Simulation summary

* SiO2 (space group P41212, no. 92), α-cristobalite structure, in tension along [001], other stresses relaxed: DFT-PBEsol (remark: not checked against measurements; in r2SCAN an instability sets in before the peak) engineering strain corresponding to the ideal tensile strength 47.5 %
* a shorted capacitor of wurtzite Ga0.67Sc0.33N (0001) between Au(111) electrodes, 8 cation planes thick, ordered alloy with zigzag chains of the rarer cation, fcc Au strained to fit the film, abrupt single-domain model: r2SCAN+rVV10 (remark: not checked against measurements) ratio of the out-of-plane polarization in the middle of the film to that of the bulk 97 %
* clean GaN(0001)-2×2 with Ga adatoms, reaction AsH3(g) → AsH2* + H* (dissociative adsorption; AsH2 goes to the Ga rest atom and H to the Ga adatom) at an adatom and the nearest rest atom (bare Ga and bare Ga), 1.05 nm² cell: RPBE//r2SCAN+rVV10 (remark: not checked against measurements) adsorption energy of the reactant before it reacts (negative values mean binding) -0.24 eV, reaction energy ΔE, separated reactants → product -0.94 eV
* anatase TiO2 (I41/amd) with W on 3.12% of the Ti sites (9.1×10²⁰ cm⁻³), periodic array of neutral dopants, at the undoped r2SCAN lattice, no spin-orbit coupling: LAK on r2SCAN geometries (remark: not checked against measurements) Fermi energy measured from the bottom of the conduction band in the dopant-free host with as many added electrons and a uniform neutralizing background 0.438 eV
* TS of the ligand exchange GaH2(CH3)(g) + SiH4(g) → GaH3(g) + SiH3CH3(g), singlet path: ωB97X-D3(BJ) imaginary frequency magnitude 429 cm^-1, length of the additional Ga-Si bond between the two reactants 2.61 Å, Ga–Si Mayer BO (additional inter-reactant bond) 0.34, total Hirshfeld charge of the reactant 1 fragment 0.02 e
* TaN (space group P-6m2, no. 187), cleavage along a (10-10) plane decorated with B interstitials, WC-type structure, 2.95 B per nm² or 1 per 4 primitive cells of the plane, neutral cell, cut between atomic planes 1.70 Å apart, with N outermost on one side and Ta on the other: DFT-r2SCAN (remark: not checked against measurements; r2SCAN probably overstates the clean faces' magnetism; the clean faces are a reconstruction, which may need heat to form) relaxed ΔW_sep per B atom (bulk-to-surface E_seg, negative if embrittling) -3.05 eV, relative shift of the relaxed separation work from the pure-crystal value -34.6 %, relaxed work of separation W_sep (both surfaces combined) 2.73 J m⁻²
* ferroelectric LiNbO3, Re dopant on a Li site: DFT-r2SCAN QTAIM charge of the Re atom with the defect in the +6 charge state 3.13 e, QTAIM charge of the Re atom with the defect in the +5 charge state 2.88 e, QTAIM charge of the Re atom with the defect in the +4 charge state 2.60 e, QTAIM charge of the Re atom with the defect in the +3 charge state 2.28 e, QTAIM charge of the Re atom with the defect in the +2 charge state 2.03 e, QTAIM charge of the Re atom with the defect in the 0 charge state 1.51 e
* formation of neutral [Ga(CH2N5)(CH3N5)(OH)2(H2O)] plus H2O and H⁺ from the [Ga(CH3N5)2(OH)2(H2O)2]⁺ cation in water, ligand, in any protonation state: 5-aminotetrazolate: PBE0-D3(BJ)/SMD//B3LYP-D4 with 12 explicit outer waters (remark: the same calculation in ωB97M-V/SMD missed its lab check; the method's mean absolute error on like measurements is 2.2 log units; a structure keeps a stray imaginary mode) acid ionization constant (pK_a) at 25 °C 2.5
* Rh (space group Fm-3m, no. 225), Al solute atom at the (111) surface, unreconstructed, with the B step (close-packed, with a triangular microfacet), on the vicinal (332) surface with terraces 12.3 Å wide, one Al per 8.0 Å of step, with Al in place of a step-edge Rh atom: DFT-PBEsol height relative to the unrelaxed step edge -0.12 Å, lateral distance from the unrelaxed step edge (positive towards the lower terrace) -0.12 Å, closest Al-Rh contact 2.55 Å
* Ru (space group P63/mmc, no. 194), atomic boron adsorbed on the (0001) surface, unreconstructed, with the A step (close-packed, with a square microfacet), on the vicinal (01-19) surface with terraces 10.5 Å wide on average, between A and B steps in turn, one B per 8.1 Å of step, with B at the step, bonded to 2 Ru of the step's foot and 2 Ru of the step's edge: DFT-PBEsol (remark: converged only to about 0.04 eV) work function change relative to the clean surface 0.06 eV
* GaSb (space group F-43m, no. 216), in shear on (001) along [100], other stresses relaxed: DFT-r2SCAN interatomic distance of the most elongated Ga-Sb neighbor pair at 17.5% applied shear strain 2.745 Å, interatomic distance of the most elongated Ga-Sb neighbor pair at 21% applied shear strain 2.758 Å, interatomic distance of the most elongated Ga-Sb neighbor pair at 24.5% applied shear strain 2.769 Å, interatomic distance of the most elongated Ga-Sb neighbor pair at 28% applied shear strain 2.773 Å, interatomic distance of the most elongated Ga-Sb neighbor pair at 31.5% applied shear strain 2.762 Å
* adsorbate-free wurtzite-type ZnO(10-10), C atom (in CH3; bonded to 3 H, and to Zn of the surface) of the adsorbed product of the step InMe3 → InMe2* + Me*, coverage 0.75 per nm²: HSE06 ΔSCF on r2SCAN+rVV10 geometries (remark: its lab check passed, but had no case like this; the product may have lower forms) C 1s binding energy (referenced to the vacuum level of the adsorbate-free surface, calibrated to one measured line) 287.81 eV